Simulation summary

r2SCAN+U run on LiSr₆La₂V₃O₁₆ (space group C2/m) finished: surface V_O formation energy = 3.99 eV
r2SCAN+rVV10 run on Ag6BiO8(CO3) (space group Imm2), neutral O vacancy finished: total magnetic moment change ΔM upon vacancy formation = -0.85 μ_B
HSE run on RbAl₆Si₂F₂₇ (space group P6₃/mmc) finished: computed smallest direct gap = 9.37 eV
r²SCAN run on TaRe₂₄Ga₄ (space group I-43m) finished: G = 84 GPa, modulus of elasticity in tension = 233 GPa
r2SCAN+rVV10 run on Cs₂Pd₉Pt₄Rh₂Te₃₀ (space group P-3) finished: atomic volume = 29.1 Å³/atom
r2SCAN+rVV10 run on RaBa₄O₅ (space group P6₃/mmc) finished: computed E_g = 2.86 eV
r²SCAN run on ThMo₆Se₈ (space group R-3) finished: ρ = 7.66 g cm⁻³, energy relative to competing phases = -2 meV per atom, cohesive energy = 4.85 eV per atom
r²SCAN run on PmAl₃ (space group P6₃/mmc), elements: metals finished: formation energy of the most stable exchange antisite pair = 3.80 eV
r2SCAN+rVV10 run on RhCuAl₂ (space group Cmme), (1 1 0) surface finished: E_surf = 1.93 J/m2
r²SCAN run on Au₂As₃ (space group C2/m) finished: formation energy per atom = -0.05 eV per atom
r2SCAN+rVV10 run on Ba₃SnO (space group Imma), (1 2 1) surface finished: E_surf = 0.64 J/m2
r2SCAN+D4 run on Nb₃Te₂I₄ (space group C2/m) finished: ρ = 6.38 g cm⁻³, energy relative to competing phases = 17 meV per atom, electronic density of states at the Fermi level N(E_F) = 0.17 per eV per atom
r²SCAN run on CsTi2TaS6 (space group P-6c2) finished: ρ = 3.75 g cm⁻³, energy relative to competing phases = 24 meV per atom, cohesive energy = 5.11 eV per atom, electronic density of states at the Fermi level N(E_F) = 0.45 per eV per atom
r2SCAN with independent particles and HSE06's gap, where absorption reaches 1 per μm run on AgHgVO₄ (space group Fdd2), gap: HSE06, wavelength: 355, thickness: 500 finished: photon energy at which the absorption coefficient reaches 1 μm⁻¹ = 2.99 eV
r²SCAN run on NaTaS2 (space group P-6m2), interstitial He finished: interstitial helium binding energy = -0.60 eV, excess volume of the cell with one added He atom over the pristine cell = 3.3 Å3, ΔM_tot of the cell on adding one He atom = 0.00 μ_B
the study of adsorption in HSE06+D4 (starting from r2SCAN's structures) run on CrBO3 (space group R-3c), (10-14) surface, slab: large finished: OH adsorption energy (HSE06+D4) = 1.01 eV
r2SCAN+rVV10 run on SrYGaGeO₆ (space group Pc), (0 1 0) surface finished: E_surf = 1.52 J/m2
r²SCAN run on Zr8C7 (space group Fm-3m) finished: net spin moment = 0.00 Bohr magnetons per atom
r²SCAN run on platinum manganese (space group Pnma), (2 1 0) surface finished: E_vac − E_F = 4.62 eV
GGA-PBEsol run on Ba2Pt9Si5Sb (space group C2) finished: G = 23 GPa, modulus of elasticity in tension = 65 GPa
r2SCAN+rVV10 run on CsHf₈Zn₂Bi₄ (space group P4/mmm) finished: formation energy per atom = -0.26 eV per atom
r²SCAN run on Zn₂₃N₁₆ (space group P1) finished: atomic volume = 11.6 Å³/atom
r²SCAN run on Zr₃PdBi₇ (space group Pnma) finished: G = 40 GPa, modulus of elasticity in tension = 104 GPa
r2SCAN+rVV10 run on Ba3NiP2 (space group Pnma) finished: B_0 = 39 GPa
r2SCAN+rVV10 run on gallium(III) telluride (space group Cc), (1 3 -3) surface finished: E_surf = 0.49 J/m2
r²SCAN run on Ni₅Si₄ (space group P2₁/m) finished: ρ = 6.31 g cm⁻³, energy relative to competing phases = 75 meV per atom, cohesive energy = 5.08 eV per atom, electronic density of states at the Fermi level N(E_F) = 0.31 per eV per atom
r²SCAN run on YMgO (space group Cmce) finished: G = 22 GPa, modulus of elasticity in tension = 59 GPa
r²SCAN run on Pd₄Be₃Si (space group Fd-3m) finished: ρ = 8.42 g cm⁻³, cohesive energy = 4.57 eV per atom, electronic density of states at the Fermi level N(E_F) = 0.326 per eV per atom
r²SCAN run on Hf2Ta2Cu2Ge2Si4SeS (space group P4mm) finished: formation energy per atom = -0.65 eV per atom
HSE run on CsLiHfSe₃ (space group Cmcm) finished: computed E_g = 1.89 eV
r²SCAN run on Zr₆Co₅Bi₆ (space group P-4m2), neutral Zr vacancy (V_Zr) finished: total magnetic moment change ΔM upon vacancy formation = 0.00 μ_B
r²SCAN run on Sc₁₀C₃O₈ (space group R-3m) finished: B_0 = 168 GPa